First-principles data

perovskite-structured RbTaO3, stress-free, space group Amm2 by r2SCAN+rVV10 (remark: not checked against measurements; one mode may be slightly unstable) => average Rb bond length 2.850 Å, d_min of Rb bonds 2.817 Å, effective coordination number (ECoN) of Rb 12.0, maximum Rb displacement from the ideal position 0.04 Å, average Ta bond length 2.005 Å, d_min of Ta bonds 1.940 Å